Calculated properties

crystal; case; theory; mean Born effective charge of Co [e]; mean Born effective charge of Zr [e]; mean Born effective charge of O [e]
ZrO2:Co (Pca2₁, 3.12% cation-site substitution, 1.56% of O sites vacant for charge balance); fully relaxed Zr31CoO63 supercell, one special quasi-random structure; r2SCAN+rVV10; 2.30; 5.36; -2.67